HSE predicts that Hg2ZnS3 [Cmc21] has a calculated band gap of 1.26 eV.

r²SCAN predicts that Al1 C1 O1 Sc1 [P6_3mc, #186] has a density of 3.58 g/cm³, an energy above competing phases of -36 meV/atom and a cohesive energy of 6.45 eV/atom.

derived from the RPA on the spins' coupling (on r2SCAN+U's orbitals) predicts that 3R-silver ferrite has a lead of the best antiparallel order over parallel spins by the RPA of 14 meV per magnetic atom.

r²SCAN gives Na2Te2O7 [Imma] a bulk modulus of 112 GPa.

HSE predicts that β-gallium(III) selenide has a formation energy of -0.70 eV/atom. Experiment gives Ga2Se3 (phase not stated) a formation enthalpy of -406 kJ/mol (298 K, emf cell).

G₀W₀@r2SCAN gives Hg1 Si1 Te4 Tl2 [I-42m, #121] a least direct gap by G0W0 from r2SCAN of 1.30 eV and an excess of the least direct gap over the band gap by G0W0 from r2SCAN of 0.20 eV.

HSE gives Bi2 Fe1 Ga1 O6 [R3, #146] a formation energy of -1.44 eV/atom.

r²SCAN predicts that orthorhombic SRO has a formation energy of -2.06 eV/atom.

r2SCAN+rVV10 gives AlSiSe3 [P-31m] a density of 4.25 g/cm³, an energy above competing phases of 1 meV/atom and a cohesive energy of 4.06 eV/atom.

r²SCAN gives ZrTi3N [Pm-3m] a bulk modulus of 154 GPa.

the RPA on formation and cohesion (on r2SCAN's orbitals) gives Ag4 S5 Te1 [I4/m, #87] a cohesive energy by the RPA of 2.64 eV per atom and a formation energy by the RPA of 0.05 eV per atom.

HSEsol predicts that cubic boron arsenide [F-43m, #216] has a calculated band gap of 1.75 eV. Experimentally, it has a band gap of 1.81 eV (cubic).

r²SCAN gives the (130) facet of C1 Hf3 Si1 [Cmcm, #63] a work function of 4.07 eV.

r²SCAN gives Ge2 Ru1 Y2 [C2/m, #12] a bulk modulus of 104 GPa.

r2SCAN+U gives Fe4 Mg1 O8 Zn1 [R3m, #160] a density of 4.92 g/cm³ and an energy above competing phases of 7 meV/atom.

AFQMC on cohesion (with the RPA's size correction) predicts that Cs1 Li1 O2 Zn1 [I-4m2, #119] has a cohesive energy by AFQMC of 3.567 eV per atom and a share of the cohesive energy that comes from correlation of 44 %.